Calculated properties

beta-indium(II) selenide [P6_3/mmc, #194] / DFT-LDA / formation enthalpy: -0.47 eV atom⁻¹ [experiment: InSe (phase not stated): formation enthalpy -118 kJ/mol (powder, 298.15 K, uncertainty 13 kJ/mol, auxiliary data not documented, oxygen combustion calorimetry)]
TaNb3C4 [Pm-3m] / PET-OMAD-S (machine-learned potential) / formation enthalpy: -0.64 eV atom⁻¹
ordered Ir2NiPdGe1.5Si2.5 [Pm, #6] / PET-OMat-S (machine-learned potential) / formation enthalpy: -0.51 eV atom⁻¹
YHf2B6 [R-3m, #166] / GGA-PBEsol / formation enthalpy: -0.91 eV atom⁻¹
Nb5CN4 [I4/m] / GGA-PBE (remark: doubtful: it includes the strain energy of another functional's geometry) / formation enthalpy: -0.98 eV atom⁻¹
tetragonal BaNi2As2 [I4/mmm] / GGA-PBE (remark: doubtful: it includes the strain energy of another functional's geometry) / formation enthalpy: -0.63 eV atom⁻¹
Sn5SiGe6 [P31m] / r2SCAN meta-GGA / formation enthalpy: 0.05 eV atom⁻¹
ordered Zr0.5Ti0.5O2 [I4_1/a, #88] / GGA-PBEsol (remark: doubtful: it includes the strain energy of another functional's geometry) / formation enthalpy: -3.34 eV atom⁻¹ [experiment: ZrTiO4 (Pbcn): formation enthalpy -2024.1 kJ/mol (298 K)]
Ti4NbN5 [Immm, #71] / PET-OMAD-S (machine-learned potential) / formation enthalpy: -1.81 eV atom⁻¹
ordered HfS1.25Se0.75 [Cm, #8] / r2SCAN+D3(BJ) / formation enthalpy: -1.77 eV atom⁻¹
Li2PdO2 [Immm, #71] / GGA-PBE / formation enthalpy: -1.39 eV atom⁻¹
ordered PbS0.5Se0.5 [P3m1, #156] / optB88-vdW (remark: doubtful: it includes the strain energy of another functional's geometry) / formation enthalpy: -0.64 eV atom⁻¹
W3Mo2 [C2/m] / PET-OMAD-S (machine-learned potential) / formation enthalpy: 0.00 eV atom⁻¹
VWC [Pmn2_1, #31] / PET-OMat-S (machine-learned potential) / formation enthalpy: -0.34 eV atom⁻¹
CoIr2Si6 [Immm, #71] / GGA-PBEsol / formation enthalpy: -0.56 eV atom⁻¹
SbGaSe2Te [Pm, #6] / DFT-LDA (remark: doubtful: it includes the strain energy of another functional's geometry) / formation enthalpy: -0.23 eV atom⁻¹
Mn6AlGaC2 [Fm-3m] / AM05 (remark: doubtful: it includes the strain energy of another functional's geometry) / formation enthalpy: -0.19 eV atom⁻¹
silver tetrafluoroaurate (AgAuF4) [I4/mcm, #140] / DFT-LDA (remark: doubtful: it includes the strain energy of another functional's geometry) / formation enthalpy: -1.21 eV atom⁻¹
Ge2SiN4 [P21/m] / GGA-PBE (remark: doubtful) / formation enthalpy: -0.38 eV atom⁻¹
YInSc8Ga2N12 [C2/m, #12] / GGA-PBEsol / formation enthalpy: -1.47 eV atom⁻¹
GePbSi2C3Sn [Pm, #6] / PBE+D3(BJ) (remark: doubtful: it includes the strain energy of another functional's geometry) / formation enthalpy: 0.59 eV atom⁻¹
TiTaSi4 [P2/c, #13] / PET-MAD-S 1.6 (machine-learned potential) / formation enthalpy: -0.51 eV atom⁻¹
Zr2RuFeSe2 [R3m, #160] / RPBE (remark: doubtful: it includes the strain energy of another functional's geometry) / formation enthalpy: -0.43 eV atom⁻¹
Mg3ZnS4 [P-43m] / WC / formation enthalpy: -1.28 eV atom⁻¹